Simulation summary

Mg2CdTeSe2 in Cmc21; r²SCAN+rVV10; net spin moment 0.00 μ_B/atom